compound & symmetry & case & theory & remark & result \\
\hline
La$_2$O$_3$(0001) (hexagonal phase, clean surface) & - & surface O atom (bonded to 4 La; 1.1 Å below the adsorbate-free surface's top heavy atom) beside reacted SiH2I2 (split into H2ISi (on La and O) and I (on La)), adsorbed at a surface density of 0.83 × 10¹⁴ per cm² & r2SCAN+rVV10 & other products may be lower & shortest O-La bond distance 2.35 Å; d$_{max}$(O–La) 2.42 Å \\
4H-SiC & - & boron-for-carbon substitution neighboring a gallium-for-silicon substitution, energetically preferred configuration in each charge state & DD-r2SCAN & the pair may not be bound; not checked against measurements & double acceptor level (2−/−) above E$_v$ 2.10 eV; pressure coefficient of the energy separation from the VBM up to the (-1/-2) level 5 meV/GPa; ∂(E$_{CBM}$ − ε(-1/-2))/∂P -1 meV/GPa \\
Al(CH$_3$)* + H* → Al* + CH$_4$* on the Al-terminated NiAl(100) surface & - & - & harmonic transition-state theory on RPBE//rev-vdW-DF2 & - & log10 of the site-normalized forward rate constant in s⁻¹ at unit coverages, 200 °C -8.0; log10 of the site-normalized forward rate constant in s⁻¹ at unit coverages, 300 °C -4.4; log10 of the site-normalized forward rate constant in s⁻¹ at unit coverages, 400 °C -1.8; lg(k$_{rev}$/s⁻¹) at 300 °C, site-normalised, unit coverages -1.5 \\
Ta2C & P-3m1 & Bi migration by the vacancy mechanism, on Ta's site, paired with a vacancy of Ta, rich limits set by the pure elements or spontaneous vacancies, ignoring other compounds & optB86b-vdW on r2SCAN geometries & the same calculation in r2SCAN missed its lab check; diffusion in real samples may be far faster & activation energy of diffusion with equilibrium vacancies, Ta-rich 8.21 eV; activation energy of diffusion with equilibrium vacancies, C-rich 7.21 eV \\
AlN & - & magnesium-for-aluminum substitution neighboring an oxygen-for-nitrogen substitution, charge +1, spin 1/2, about Cs symmetry, nucleus: N with 4 Al at 1.89 to 1.90 Å, 2.92 Å from the atom with the most spin, mean of 2 alike & HSE06 & - & isotropic hyperfine parameter A$_{iso}$ of ¹⁴N 2.25 MHz; nitrogen-14 anisotropic hyperfine parameter (A∥ − a)/2 3.32 MHz; ¹⁴N nuclear quadrupole coupling constant 0.44 MHz; electric field gradient asymmetry parameter 0.13; net unpaired spin inside the atomic Voronoi polyhedron 0.059 electrons; s-projected spin magnetization within the atom's PAW sphere 0.002 electrons \\
glassy Ga$_2$O$_3$ & - & Ga atom (neighbours O at 1.85, 1.85 and 1.95 Å; H at 1.59 Å; nearest metal Ga at 3.09 Å; 1.59 Å from the defect) at an O vacancy holding two H (charge 0; as two H on metals; the missing O was bonded to 3 Ga; nearest metals Ga at 1.9 Å, Ga at 2.2 Å, Ga at 2.6 Å, Ga at 2.7 Å and Ga at 2.9 Å) & r2SCAN & not checked against measurements; a learned potential made the glass; with the core hole its sign may differ & initial-state Ga 1s core-level shift (CLS) from the mean Ga binding energy in the defect-free film -0.03 eV; initial-state Ga 1s core-level shift (CLS) from the same atom's binding energy in the pristine structure -0.09 eV \\
a-InZnO (In:Zn = 1:2) & - & Zn atom (bonded to 4 O; 3.22 Å from the defect) (the higher in shift of 2 such) at an O vacancy (charge 0; the missing O was bonded to 2 In and 2 Zn; nearest metals In at 1.7 Å, Zn at 2.1 Å, Zn at 2.4 Å, In at 2.6 Å and Zn at 3.2 Å) & r2SCAN & not checked against measurements; a learned potential made the glass; it may ionize in a larger cell; with the core hole its sign may differ & initial-state Zn 1s core-level shift (CLS) from the mean Zn binding energy in the defect-free film 0.41 eV; initial-state Zn 1s core-level shift (CLS) from the same atom's binding energy in the pristine structure 0.11 eV \\
Al$_3$O$_3$N with an amorphous structure & - & reaction Al-O + NH3 → Al-NH2 + H-O of one molecule with one Al-O bond, one representative scissile bond of 1.77 Å making angles of 112° and 114° at O, first shells: 3 O and 1 N around the attacked Al, 3 Al around the leaving O & r2SCAN+rVV10 & a learned potential made the glass; other bonds change too & zero-point vibrational energy correction for the pre-reactive complex with respect to the separated molecule and glass 0.18 eV \\